[DFT (r2SCAN)] RbAsBrF3 in P-1: quadrupole coupling size (As) = 175 MHz, highest NQR line (As) = 87.7 MHz, field gradient Vzz (Br) = -8.42 ×10²¹ V/m², field gradient's asymmetry (Br) = 0.22, quadrupole coupling size (Br) = 62.9 MHz, highest NQR line (Br) = 31.7 MHz
[DFT (r2SCAN)] Bi2InO4Cl in P4/mmm: quadrupole coupling size (In) = 13.2 MHz, highest NQR line (In) = 2.20 MHz, field gradient Vzz (O) = -3.52 ×10²¹ V/m², field gradient's asymmetry (O) = 0.89, quadrupole coupling size (O) = 2.18 MHz, highest NQR line (O) = 0.587 MHz
[r2SCAN+rVV10] C16H28Cl2N4NiO8 in P-1: quadrupole coupling size (Cl) = 0.311 MHz, highest NQR line (Cl) = 0.163 MHz
[DFT (r2SCAN)] Hf4Ir3Zn in I4/mmm: quadrupole coupling size (Zn) = 7.07 MHz, highest NQR line (Zn) = 2.12 MHz
[DFT (r2SCAN)] Ba5Pd6Ge6 in Im-3m: quadrupole coupling size (Ge) = 13.8 MHz, highest NQR line (Ge) = 2.30 MHz
[r2SCAN+rVV10] Cs4KCuO2S in P4/mmm: quadrupole coupling size (K) = 12.3 MHz, highest NQR line (K) = 6.17 MHz, field gradient Vzz (Cu) = -11.1 ×10²¹ V/m², field gradient's asymmetry (Cu) = 0.00, quadrupole coupling size (Cu) = 59.1 MHz, highest NQR line (Cu) = 29.5 MHz
[r2SCAN+rVV10] C10H10Cl2N2O8 in P21/c: quadrupole coupling size (Cl) = 0.424 MHz, highest NQR line (Cl) = 0.237 MHz
[DFT (r2SCAN)] BaMgAg in Pnma: quadrupole coupling size (Mg) = 1.35 MHz, highest NQR line (Mg) = 0.392 MHz, field gradient Vzz (Ag) = 8.64 ×10²¹ V/m², field gradient's asymmetry (Ag) = 0.77